Simulation summary

crystal, symmetry, method, result
Na3Pa2TaN6, C2/m, r2SCAN + SOC, valence-band spin splitting 0.00 meV; spin-splitting parameter α of the valence band 0.00 eV Å; conduction-band spin splitting 0.00 meV; spin-splitting parameter α of the conduction band 0.00 eV Å
CaLaMgTaO6, Pc, r2SCAN + SOC, valence-band spin splitting 0.00 meV; conduction-band spin splitting 0.00 meV
Na6GaP3, P-1, r2SCAN + SOC, valence-band spin splitting 0.00 meV; spin-splitting parameter α of the valence band 0.00 eV Å; conduction-band spin splitting 0.00 meV; spin-splitting parameter α of the conduction band 0.00 eV Å
BaSrW2O8, I-4m2, r2SCAN + SOC, valence-band spin splitting 0.00 meV; conduction-band spin splitting 0.00 meV
Mg(BF4)F, C2/c, r2SCAN + SOC, valence-band spin splitting 0.00 meV; spin-splitting parameter α of the valence band 0.00 eV Å; conduction-band spin splitting 0.00 meV; spin-splitting parameter α of the conduction band 0.00 eV Å
barium monotelluride, P6_3/mmc, r2SCAN + SOC, valence-band spin splitting 0.00 meV; spin-splitting parameter α of the valence band 0.00 eV Å; conduction-band spin splitting 0.00 meV; spin-splitting parameter α of the conduction band 0.00 eV Å
SrScAsO, Pmc2_1, r2SCAN + SOC, valence-band spin splitting 10 meV; spin-splitting parameter α of the valence band 0.27 eV Å; conduction-band spin splitting 0.00 meV
C15H19NO, P-1, r2SCAN + SOC, valence-band spin splitting 0.00 meV; spin-splitting parameter α of the valence band 0.00 eV Å; conduction-band spin splitting 0.00 meV; spin-splitting parameter α of the conduction band 0.00 eV Å
beta-palladous chloride, -, r2SCAN + SOC, valence-band spin splitting 0.00 meV; spin-splitting parameter α of the valence band 0.00 eV Å; conduction-band spin splitting 0.00 meV; spin-splitting parameter α of the conduction band 0.00 eV Å
Na2PtSe2, Cmc2_1, r2SCAN + SOC, valence-band spin splitting 8 meV; spin-splitting parameter α of the valence band 0.12 eV Å; conduction-band spin splitting 13 meV
BaPt2P3, P2_1/c, r2SCAN + SOC, valence-band spin splitting 0.00 meV; spin-splitting parameter α of the valence band 0.00 eV Å; conduction-band spin splitting 0.00 meV; spin-splitting parameter α of the conduction band 0.00 eV Å
Tl2Hg(SeO3)2, R-3m, r2SCAN + SOC, valence-band spin splitting 0.00 meV; spin-splitting parameter α of the valence band 0.00 eV Å; conduction-band spin splitting 0.00 meV; spin-splitting parameter α of the conduction band 0.00 eV Å
AgTe2F9, P-1, r2SCAN + SOC, valence-band spin splitting 0.00 meV; spin-splitting parameter α of the valence band 0.00 eV Å; conduction-band spin splitting 0.00 meV; spin-splitting parameter α of the conduction band 0.00 eV Å
ZnTiWO6, P-31c, r2SCAN + SOC, valence-band spin splitting 0.00 meV; spin-splitting parameter α of the valence band 0.00 eV Å; conduction-band spin splitting 0.00 meV; spin-splitting parameter α of the conduction band 0.00 eV Å
PdS6Br2, P-1, r2SCAN + SOC, valence-band spin splitting 0.00 meV; spin-splitting parameter α of the valence band 0.00 eV Å; conduction-band spin splitting 0.00 meV; spin-splitting parameter α of the conduction band 0.00 eV Å
Li2GeS3, Cmc21, r2SCAN + SOC, valence-band spin splitting 0.00 meV; spin-splitting parameter α of the valence band 0.07 eV Å; conduction-band spin splitting 5 meV
Cs2ZrBr4Cl2, C2/m, r2SCAN + SOC, valence-band spin splitting 0.00 meV; spin-splitting parameter α of the valence band 0.00 eV Å; conduction-band spin splitting 0.00 meV; spin-splitting parameter α of the conduction band 0.00 eV Å
B3N3H3F3, R-3c, r2SCAN + SOC, valence-band spin splitting 0.00 meV; spin-splitting parameter α of the valence band 0.00 eV Å; conduction-band spin splitting 0.00 meV; spin-splitting parameter α of the conduction band 0.00 eV Å
Ga2TeS4, I4/m, r2SCAN + SOC, valence-band spin splitting 0.00 meV; spin-splitting parameter α of the valence band 0.00 eV Å; conduction-band spin splitting 0.00 meV; spin-splitting parameter α of the conduction band 0.00 eV Å
CsRbSiO3, C2/m, r2SCAN + SOC, valence-band spin splitting 0.00 meV; spin-splitting parameter α of the valence band 0.00 eV Å; conduction-band spin splitting 0.00 meV; spin-splitting parameter α of the conduction band 0.00 eV Å
C12H8AgN3O3S, P-1, r2SCAN + SOC, valence-band spin splitting 0.00 meV; spin-splitting parameter α of the valence band 0.00 eV Å; conduction-band spin splitting 0.00 meV; spin-splitting parameter α of the conduction band 0.00 eV Å
Ti2O(PO4)2, P-1, r2SCAN + SOC, valence-band spin splitting 0.00 meV; spin-splitting parameter α of the valence band 0.00 eV Å; conduction-band spin splitting 0.00 meV; spin-splitting parameter α of the conduction band 0.00 eV Å
NaAgSiF6, P312, r2SCAN + SOC, valence-band spin splitting 0.00 meV; conduction-band spin splitting 0.00 meV
Ca3Al3SbSi2O14, P321, r2SCAN + SOC, valence-band spin splitting 11 meV; conduction-band spin splitting 0.00 meV
TaOAt2, C2/m, r2SCAN + SOC, valence-band spin splitting 0.00 meV; spin-splitting parameter α of the valence band 0.00 eV Å; conduction-band spin splitting 0.00 meV; spin-splitting parameter α of the conduction band 0.00 eV Å
LiTlZnBr4, P21/m, r2SCAN + SOC, valence-band spin splitting 0.00 meV; spin-splitting parameter α of the valence band 0.00 eV Å; conduction-band spin splitting 0.00 meV; spin-splitting parameter α of the conduction band 0.00 eV Å
C12H14AgF6N6Sb, C2/c, r2SCAN + SOC, valence-band spin splitting 0.00 meV; spin-splitting parameter α of the valence band 0.00 eV Å; conduction-band spin splitting 0.00 meV; spin-splitting parameter α of the conduction band 0.00 eV Å
CaSn(OH)2Br2, P3m1, r2SCAN + SOC, valence-band spin splitting 74 meV; conduction-band spin splitting 5 meV; spin-splitting parameter α of the conduction band 0.20 eV Å
C14H12ClNO2, P-1, r2SCAN + SOC, valence-band spin splitting 0.00 meV; spin-splitting parameter α of the valence band 0.00 eV Å; conduction-band spin splitting 0.00 meV; spin-splitting parameter α of the conduction band 0.00 eV Å
C30H32N2O8, P-1, r2SCAN + SOC, valence-band spin splitting 0.00 meV; spin-splitting parameter α of the valence band 0.00 eV Å; conduction-band spin splitting 0.00 meV; spin-splitting parameter α of the conduction band 0.00 eV Å
ordered Rb1.5Li0.5S, Ibam, r2SCAN + SOC, valence-band spin splitting 0.00 meV; spin-splitting parameter α of the valence band 0.00 eV Å; conduction-band spin splitting 0.00 meV; spin-splitting parameter α of the conduction band 0.00 eV Å
LaCrO4Cl, C2/m, r2SCAN + SOC, valence-band spin splitting 0.00 meV; spin-splitting parameter α of the valence band 0.00 eV Å; conduction-band spin splitting 0.00 meV; spin-splitting parameter α of the conduction band 0.00 eV Å